Calculated properties

orthorhombic NaGdSiSe₄ (Pnma) by r²SCAN -> mass density 4.47 g/cc, ΔE vs. competing phases 44 meV/atom, cohesion energy 4.14 eV/atom
hexagonal LiAgCl₂ (P6₃mc) by r²SCAN+rVV10 -> mean atomic volume 18.8 Å³ per atom
orthorhombic bismuth manganite (Pnma) by r²SCAN+U -> enthalpy of formation -1.68 eV/atom
trigonal Rb₂ReBr₆ (P-3m1) by r²SCAN with spin-orbit coupling in second variation -> orbital magnetic moment of the most magnetic atom (r2SCAN) -0.103 μ_B
cubic YCu₄In (F-43m) by r²SCAN -> modulus of rigidity 57 GPa, Young's modulus E 148 GPa
monoclinic LuO(SH) (C2/m) by r²SCAN+rVV10 -> magnetic moment per atom 0.00 μB/atom
orthorhombic MgBeH₄ (C222₁) by r²SCANh -> magnetic moment per atom 0.00 μB/atom
NbO2Br (Ama2) by r²SCAN+rVV10 -> mean atomic volume 17.3 Å³ per atom
cubic Ca₃PN (Pm-3m) by r²SCAN+rVV10 -> enthalpy of formation -1.25 eV/atom
wolframite-type MgMoO4 (P2/c) by r²SCAN+U -> magnetic moment per atom 0.00 μB/atom
monoclinic NaCu₆As₃ (Cm) by r²SCAN -> magnetic moment per atom 0.00 μB/atom
Ca2LaRuO6 (P21) by r²SCAN -> maximum atomic magnetic moment μ_max 1.55 μ_B, saturation magnetization 0.00 T, E(lowest non-FM order) − E(FM) -15 meV per magnetic atom
LiTlCoS2 (Cccm) by r²SCAN -> maximum atomic magnetic moment μ_max 2.16 μ_B, saturation magnetization 0.00 T, E(lowest non-FM order) − E(FM) -154 meV per magnetic atom
AgYTe2 (P3m1) by HSE06 -> calculated Eg (direct) 2.44 eV
rhombohedral KAl(CO₃)₂ (R-3) by r²SCAN -> mass density 2.71 g/cc, ΔE vs. competing phases -78 meV/atom, cohesion energy 5.76 eV/atom
hexagonal HfNi₃Rh₃B₃ (P6₃mc) by r²SCAN -> calculated electronic band gap 0.00 eV
TiRuSi (Ima2) by PBE -> mass density 6.85 g/cc, ΔE vs. competing phases -31 meV/atom, cohesion energy 6.40 eV/atom, electronic density of states at the Fermi level N(EF) 0.35 per eV per atom
orthorhombic BaCaPb (Pnma) by HSE06 -> calculated Eg (direct) 0.65 eV, mass density 5.43 g/cc, ΔE vs. competing phases -56 meV/atom
Rb3Cr4F12 (R-3) by r²SCAN+U -> magnetic moment per atom 0.79 μB/atom
Cs2PdSe4 (C2/m) by r²SCAN+rVV10 -> mean atomic volume 32.9 Å³ per atom
triclinic Cs₃Fe₂W₉O₃₀ (P1), ion: Cs, by: vacancy, directions: 1 by a learned potential (on structures that it relaxed and DFT didn't) -> Cs vacancy migration barrier along the lowest-energy path (machine-learning potential) 0.95 eV
trigonal metaboric acid (P3₁) by r²SCAN -> calculated electronic band gap 8.15 eV
trigonal RbK₂YV₂O₈ (P-3m1) by r²SCAN -> mass density 3.44 g/cc, ΔE vs. competing phases -6 meV/atom, cohesion energy 5.57 eV/atom
hexagonal BaAuPb (P6₃/mmc) by r²SCAN -> modulus of rigidity 20 GPa, Young's modulus E 53 GPa
tetragonal PtBe₁₂ (I4/mmm) by PBE -> enthalpy of formation -0.09 eV/atom
trigonal Mg₁₃TlPb₅ (P3m1) by r²SCAN -> mean atomic volume 25.8 Å³ per atom
BeCN2 (I-42d) by DD-r²SCANH -> calculated electronic band gap 7.11 eV
hexagonal TaBeB (P-6m2) by PBE -> enthalpy of formation -0.69 eV/atom
orthorhombic rubidium lead trichloride (Pnma) by r²SCAN+rVV10 -> mean atomic volume 32.4 Å³ per atom
tetragonal Cs₃MnH₅ (I4/mcm) by r²SCAN -> mean atomic volume 24.2 Å³ per atom
tetragonal Tl₂MnSnTe₄ (I-42m) by r²SCAN+rVV10 -> modulus of rigidity 15 GPa, Young's modulus E 37 GPa
La4CoO8 (Cmmm) by r²SCAN+U (remark: the magnetic order is undecided) -> maximum atomic magnetic moment μ_max 0.94 μ_B, saturation magnetization 0.06 T, E(lowest non-FM order) − E(FM) 0.0 meV per magnetic atom